First-principles data

formula	space group	method	remark	min(E_non-FM) − E_FM [meV per magnetic atom]
triclinic Tl3Cu2V2O8	#2	r2SCAN+U	-	-2
orthorhombic MgMnV(BO3)2	#34	r²SCAN	-	-62
triclinic Bi8Fe5Cr3O24	#1	r2SCAN+U	-	-104
MnAl3Sb3Se	R3m	HSE	-	-23
orthorhombic CuRe2O6	#71	r²SCAN	the magnetic order is undecided	-3
triclinic Ca8Cr3IrV4O24	#2	r2SCAN+U	-	-20
trigonal K3Na3MgMn12Ga4As12Te4	#164	r²SCAN	-	-278